RPBE//rev-vdW-DF2 gives BH3(ads) on Br-precovered Mo(110) with an Br areal density of 6.2 × 10^14 cm⁻² (surface cell area 1.12 nm²) (remark: the same calculation in rev-vdW-DF2 missed its lab check on clean surfaces) an adsorption energy (negative if bound) of -1.66 eV and a change in adsorption energy from the clean surface (positive if weaker) of 0.78 eV.
PBE0-D3(BJ) predicts that the gas-phase reaction WF5I → WF5 + I has a W-I distance to the leaving ligand in the reactant of 2.632 Å, a total Wiberg-Mayer bond order to the leaving ligand of 1.11, a relaxed force constant of the bond that breaks of 191 N/m, a Bader charge on the leaving ligand in the reactant of -0.28 e and an electronic dissociation energy to unrelaxed fragments of 312 kJ/mol.
a collision-limit estimate on PBE0-D3(BJ) predicts that the gas-phase reaction [AlEtCl2]2 → 2 AlEtCl2 (remark: not checked against measurements) has a log10 of an upper bound on the high-pressure rate constant in s⁻¹ (200 °C) of 4.9, a log10 of an upper bound on the high-pressure rate constant in s⁻¹ (300 °C) of 7.5 and a log10 of an upper bound on the high-pressure rate constant in s⁻¹ (400 °C) of 9.4.
r2SCAN ΔSCF on HSE06 geometries predicts that a Hf atom (bonded to 7 O at 2.06 to 2.46 Å; 2.0 Å from the defect's centre; 1.4 Å into the orthorhombic Hf0.5Zr0.5O2 from the interface) at an O vacancy (charge +2; 0.3 Å into the orthorhombic Hf0.5Zr0.5O2 from the interface) in a stack of orthorhombic Hf0.5Zr0.5O2(100) slab supported on non-crystalline SiO2 (remark: atoms' shifts narrowly missed their lab check; one small model of the interface; the alloy is an ordered stand-in; includes a wider rearrangement of the stack; atoms move off their sites; the defect has rebonded away from its first site; the frozen core made Hf's shifts 21% too large in test molecules) has a core-level Hf 4f binding-energy shift (relative to the mean line inside the orthorhombic Hf0.5Zr0.5O2 without the defect) of 0.82 eV.
CCSD(T)//ωB97X-D3(BJ) predicts that the gas-phase dissociative ionization e⁻ + InI2 → InI⁺ + I + 2 e⁻ (remark: not checked against measurements) has a thermochemical threshold energy at 0 K of 9.67 eV.
r2SCAN predicts that Si in Fd-3m (in tension along [210], other stresses relaxed) has a transverse strain (along [001], at 15% tensile strain) of -5.4 %, a transverse strain (along [001], at 17.5% tensile strain) of -6.7 %, a transverse strain (along [001], at 20% tensile strain) of -8.3 %, a transverse strain (along [001], at 22.5% tensile strain) of -10.6 % and a transverse strain (along [001], at 25% tensile strain) of -13.0 %.
RPBE gives SrAg2Ge2 in I4/mmm (remark: not checked against measurements) an electron-phonon coupling constant λ of 0.368, a transport electron-phonon coupling constant λ_tr (along a) of 0.358, a transport electron-phonon coupling constant λ_tr (along c) of 0.327 and a logarithmic average phonon energy ω_log of 11.0 meV.
rev-vdW-DF2//r2SCAN+rVV10 gives the Si0.5Ge0.5(100)-(2×1):H surface (one H on each dimer atom) with 3.3 O per nm² then adsorbed (1.23 nm² surface cell) (remark: a rebuilt layer, which a real surface needn't reach; one random arrangement of the alloy; r2SCAN+rVV10 missed its lab check on level shifts) a shift of the vacuum level from the unmodified surface (against the potential deep in the slab) of 0.06 eV.
r2SCAN-D4//ωB97X-D3(BJ) predicts that the gas-phase dissociative electron attachment e⁻ + TaFCl2 → TaFCl⁻ + Cl (remark: not checked against measurements; a ground state's spin is unsure) has a thermochemical threshold energy at 0 K of 3.82 eV.
HSE06 on r2SCAN geometries predicts that a Zn atom (bonded to 4 O; to 3 O without the defect; 2.71 Å from the defect) at interstitial H (charge -1; as a hydroxyl; nearest metals Zn at 2.6 Å, Zn at 2.7 Å, In at 2.7 Å, Ga at 3.1 Å and Ga at 3.3 Å) in amorphous InGaZnO4 (remark: such values missed their lab check; a learned potential made the glass; metals trap two of the electrons, and in HSE06 such forms are almost never as stable as charge +1; includes a lasting rearrangement of the glass) has a quadrupole coupling C_Q of ⁶⁷Zn of 36.2 MHz.
r2SCAN on HSE06 geometries predicts that Ge on N's site in wurtzite GaN in P63mc (charge +2, spin 3/2, about C3v symmetry, nucleus: Ge with 4 Ga at 2.39 to 2.41 Å, part of the defect and with the most spin) has a quadrupole coupling eQVzz/h of ⁷³Ge of 0.27 MHz and a net spin on the atom (in its Voronoi cell) of 1.222 electrons.
r2SCAN gives the bcc Mo(001) / Ru-terminated CsCl-type RuAl(001) junction (bottom-up, ≤ 2.8% lattice strain, aligned close-packed directions) (remark: an idealized interface) a net Bader charge per area of the lower Mo of 4.6 e/nm² and a net Bader charge per area of the upper RuAl of -4.6 e/nm².
PBEsol predicts that O diffusion along the [1-100] symmetric tilt boundary with a (11-22) boundary plane in hcp Ru (remark: the same calculation in r2SCAN missed its lab check) has an energy of the substitutional O above the most stable state of O there of 0.47 eV and an energy of the interstitial O above the most stable state of O there of 0.00 eV.
r2SCAN gives N_O in amorphous In-Zn oxide (In:Zn = 1:3) (charge -1, as a nitride ion, with N bonded to Zn at 1.91 Å, Zn at 1.93 Å, Zn at 1.94 Å, In at 2.05 Å) (remark: a learned potential made the glass) a highest harmonic wavenumber of the defect's atoms, with the host held of 658 cm-1 and a Bader charge of that N of -1.51 e.
r2SCAN gives Na_{Hf} in m-hafnium oxide (net magnetization 1 μB (q = -2), 0 μB (q = -3)) (remark: one charge is never the lowest (negative U); the host also self-traps holes; such energies were too low in their lab check) a vertical photoionization energy (hole release from charge -2) of 2.12 eV.
binary-encounter-Bethe (BEB) theory on Hartree-Fock orbitals with an ωB97M-V threshold predicts that gaseous Ga(SiH3) (name: (silyl)gallium) (remark: not checked against measurements) has an electron-impact ionization rate coefficient (Maxwellian electrons, kT = 2 eV) of 8.7e-16 m³/s, an electron-impact ionization rate coefficient (Maxwellian electrons, kT = 3 eV) of 4.6e-15 m³/s, an electron-impact ionization rate coefficient (Maxwellian electrons, kT = 5 eV) of 2.1e-14 m³/s and an electron-impact ionization rate coefficient (Maxwellian electrons, kT = 10 eV) of 8.2e-14 m³/s.
HSE06-D3(BJ)//r2SCAN+rVV10 predicts that the reaction Zr(HCOO)* + F* + HCOOH(g) → Zr(HCOO)2* + HF(g) at a top Zr atom (originally bonded to already come out onto the surface, 6.4 Å from its site, and has 6 F) on fluorinated m-ZrO2(-111) with 18.0 F/nm² (reconstructed surface, 1.33 nm² cell) (remark: not checked against measurements; includes a rearrangement of the surface; the surface has many rebuilt forms, and lower ones may exist; the surface is metastable, as it has a lower form) has a reaction energy of the ligand's uptake of -0.34 eV.
LDA gives wurtzite AlN with Mg on 8.33% of the cation sites and Hf on 8.33% of the cation sites ((0001) film at -1% biaxial strain, one quasi-random Al40Mg4Hf4N48 cell, single domain) (remark: the same calculation in r2SCAN+rVV10 missed its lab check) a piezoelectric constant d33,f of a clamped film (along its normal) of 5.74 pm/V.
r2SCAN gives Na_{Y} in YAG (YAG) a Bader charge of the Na atom (defect charge -2) of 0.88 e.
PBEsol (partly with r2SCAN force constants) + T-matrix and Boltzmann transport predicts that Ta_{Ga} in monoclinic gallium oxide (BTE-RTA at 300 K, defect density 1e20 cm⁻³, oct. Ga site, defect charge +2, no ph-e scattering) (remark: the same calculation in r2SCAN missed its lab check on dopants that give free carriers; the defect's scattering is probably a little low) has a phonon frequency (below which 50% of the heat is carried) of 1.9 THz and a phonon mean free path (below which 50% of the heat is carried) of 56 nm.
PBEsol on r2SCAN geometries gives Li migration by the vacancy mechanism in TiN in Fm-3m (on Ti's site, paired with a vacancy of Ti, rich limits set by the pure elements or spontaneous vacancies, ignoring other compounds) (remark: the same calculation in r2SCAN missed its lab check; diffusion in real samples may be far faster) an activation energy of diffusion with equilibrium vacancies (Ti-rich) of 6.04 eV and an activation energy of diffusion with equilibrium vacancies (N-rich) of 3.50 eV.
a collision-limit estimate on ωB97M-V//PBE0-D3(BJ) predicts that the gas-phase reaction Al(mmp)3 → Al(mmp)2 + mmp (mmp: 1-methoxy-2-methyl-2-propoxo) (remark: not checked against measurements) has a log10 of an upper bound on the high-pressure rate constant in s⁻¹ (200 °C) of -38.2, a log10 of an upper bound on the high-pressure rate constant in s⁻¹ (300 °C) of -27.7 and a log10 of an upper bound on the high-pressure rate constant in s⁻¹ (400 °C) of -20.4.
PBE0-D3(BJ)/SMD//B3LYP-D4 gives aqueous germanium–germanium bond oxidation in the GeH(GeH3)(OH)–GeH3 cluster model of Ge with HO2⁻ as the oxidant (+3 explicit H2O, 1 M etchant, 1-step oxidation) (remark: this method missed its lab check) a Gibbs energy of the reactant complex relative to the separated reactants (25 °C) of 8.5 kJ/mol, a Gibbs energy of the transition state relative to the separated reactants (2 Ge-O bonds form, Ge-Ge breaks, O-O breaks and H transfer, 25 °C) of 72.9 kJ/mol and a Gibbs energy of the product complex relative to the separated reactants (25 °C) of -336.8 kJ/mol.
ωB97M-V/SMD//B3LYP-D4 with no outer waters and a literature proton hydration energy predicts that the aqueous equilibrium [Cu(HSO4)(H2O)5]⁺ ⇌ [Cu(SO4)(H2O)5] + H⁺ (ligand, in any protonation state: sulfate) (remark: this method missed its lab check; the method's mean absolute error on like measurements is 4.1 log units) has a pKa at 25 °C of -3.7 and a standard Gibbs energy of reaction at 25 °C of -21.0 kJ/mol.
PBE0-D3(BJ) predicts that gaseous GeF(OH)3 has a dipole moment of 1.00 D, a HOMO energy of -9.68 eV, a calculated HOMO-LUMO gap of 8.58 eV, a zero-point energy of 114.4 kJ/mol, a standard entropy at 298 K of 366 J/(mol K) and a harmonic wavenumber of the strongest infrared band of 3900 cm-1.
PBEsol on HSE06 geometries predicts that interstitial H (charge -1; 2.2 Å into the amorphous SiO2 from the Si/SiO2 interface at the channel's upper face; nearest its centre are H at 0.0 Å, Si at 1.5 Å and O at 2.5 Å) in a stack of HfO2/SiO2/Si(001) (remark: atoms' shifts narrowly missed their lab check; one small model of the interface; includes a wider rearrangement of the stack) has an initial-state O 1s binding-energy shift caused by the defect (one atom 4.0 Å from the defect's centre) of -0.10 eV.
PBE0-D3(BJ)//ωB97X-D3(BJ) gives the gas-phase dissociative ionization e⁻ + As(OMe)2 → As(OMe)⁺ + OCH3 + 2 e⁻ (remark: not checked against measurements) a thermochemical threshold energy at 0 K of 10.94 eV.
RPBE on rescaled rev-vdW-DF2 geometries predicts that Cu-doped ferromagnetic Ni(100) (one Ni site substituted, 5.2 Å below the surface) (remark: the same calculation in rev-vdW-DF2 missed its lab check on pure metals) has a substitution energy (Cu taken from solid Cu, Ni returned to ferromagnetic solid Ni) of 0.15 eV.
HSE06 on r2SCAN geometries predicts that a Zn atom (neighbours O at 1.93, 2.02 and 2.03 Å; H at 1.63 Å; nearest metal Zn at 2.88 Å; 1.63 Å from the defect) at interstitial H (charge -1; as H on metal; nearest metals Zn at 1.6 Å, In at 2.1 Å, In at 3.1 Å, In at 3.6 Å and Zn at 3.6 Å) in amorphous In-Zn oxide (In:Zn = 2:1) (remark: such values missed their lab check; a learned potential made the glass; usually not the lowest form at this charge) has a quadrupole coupling C_Q of ⁶⁷Zn of 20.6 MHz and a field-gradient asymmetry η of 0.50.
rev-vdW-DF2//r2SCAN+rVV10 gives TiBr4 adsorbed on a full inhibitor layer of (dimethylamino)trimethylsilane (bound by SiMe3(NMe2) + H* → SiC3H9* + C2H7N; 0.7 per nm²) on methylated amorphous SiO2 (a model of SiOCH), with 2.8 Si-CH3 and 1.4 OH per nm² (1.45 nm² cell) (remark: not checked against measurements; one patch of a glass that a learned potential made; the slab may have a lower form) a molecular adsorption energy (negative if bound) of -0.46 eV.
r2SCAN+rVV10//rev-vdW-DF2 predicts that RuH2 adsorbate on RuAl(100), Al-terminated (remark: the same calculation in rev-vdW-DF2 missed its lab check) has a formation energy (against Ru(s) and H2(g)) of 0.13 eV.
PBEsol on r2SCAN geometries gives Al on N's site (2.0 Å into the monoclinic ZrO2(010) from the electrode's outer plane; nearest its centre are Al at 0.0 Å, O at 1.8 Å and O at 1.8 Å) in a stack of metal-insulator-metal stack of monoclinic (010) ZrO2 with (001) TiN electrodes and an additional oxygen dose of 5.5 × 10¹⁴ atoms/cm² (remark: atoms' shifts narrowly missed their lab check; one small model of the interface; includes a wider rearrangement of the stack; atoms move off their sites) an initial-state O 1s binding-energy shift caused by the defect (one atom 1.8 Å from the defect's centre, the 3rd highest in value of 3 sorts there) of 0.13 eV, an initial-state O 1s binding-energy shift caused by the defect (one atom 1.8 Å from the defect's centre, the 2nd highest in value of 3 sorts there) of 0.21 eV, an initial-state O 1s binding-energy shift caused by the defect (one atom 1.8 Å from the defect's centre, the highest in value of 3 sorts there) of 0.29 eV, an initial-state O 1s binding-energy shift caused by the defect (one atom 2.0 Å from the defect's centre, the lower in value of 2 sorts there) of 0.24 eV, an initial-state O 1s binding-energy shift caused by the defect (one atom 2.0 Å from the defect's centre, the higher in value of 2 sorts there) of 1.05 eV and an initial-state O 1s binding-energy shift caused by the defect (one atom 2.1 Å from the defect's centre) of 0.38 eV.